{"compound": "ZnTe", "space_group": "R-3m, #166", "system": "free-standing 2D crystal, thickness of 2 layers", "method": "HSE06+D3", "EA [eV]": 3.76, "experimental value": "ZnTe (F-43m): electron affinity 3.5 eV (approximate value)"}
{"compound": "SrMn2F6", "space_group": "P-31m", "system": "(10-11) surface, 3.5 Å film", "method": "r2SCAN", "EA [eV]": 2.09}
{"compound": "Ga6PAs5", "space_group": "C2", "system": "(100) surface, 17.9 Å film", "method": "r2SCAN", "EA [eV]": 4.00}
{"compound": "CrSnO4", "space_group": "I-4m2, #119", "system": "(100) facet, thickness t = 7.6 Å", "method": "BEEF-vdW", "EA [eV]": 5.51}
{"compound": "SrAu2SiSe4", "space_group": "I222", "system": "(010) surface, 7.7 Å film", "method": "r2SCAN", "EA [eV]": 3.70}
{"compound": "Tl3SeF", "space_group": "P2_1/m, #11", "system": "(010) facet, thickness t = 8.5 Å", "method": "HSE06", "EA [eV]": 2.40}
{"compound": "ZrMoO4", "space_group": "I4_1/amd, #141", "system": "(110) facet, thickness t = 8.8 Å", "method": "TM", "EA [eV]": 2.96}
{"compound": "BaCuPS4", "space_group": "I-4", "system": "(100) surface, 10.1 Å film", "method": "AM05", "EA [eV]": 2.52}
{"compound": "celestine (SrSO4)", "space_group": "Pnma", "system": "(001) surface, 10.3 Å film", "method": "r2SCAN", "EA [eV]": 1.22}
{"compound": "GeP", "space_group": "P-3m1, #164", "system": "free-standing 2D crystal, 1-layer-thick film", "method": "HSE06+D3(BJ)", "EA [eV]": 4.22}
{"compound": "Ga5N2PAs2", "space_group": "R3m, #160", "system": "(11-20) facet, thickness t = 7.3 Å", "method": "HSEsol", "EA [eV]": 3.96}
{"compound": "TaMoSe4", "system": "free-standing 2D crystal", "method": "PBEsol", "EA [eV]": 5.21}
{"compound": "LiTl2GaF6", "space_group": "P-3m1, #164", "system": "(11-20) facet, thickness t = 11.7 Å", "method": "HSE06", "EA [eV]": 2.08}
{"compound": "ZrSn2SSe5", "space_group": "Cm, #8", "system": "free-standing 2D crystal, thickness of 2 layers", "method": "rVV10", "remark": "doubtful", "EA [eV]": 5.88}
{"compound": "WMo3Se4Te4", "space_group": "Cm", "system": "sheet, 1 layer", "method": "HLE16", "remark": "doubtful", "EA [eV]": 5.46}
{"compound": "Mg2Cd3Se2Te3", "space_group": "Imm2, #44", "system": "(100) facet, thickness t = 8.9 Å", "method": "LDA", "remark": "doubtful: the cells may differ in a second way, such as a distortion that only some of them made, so their differences needn't come from the stated change", "EA [eV]": 4.03}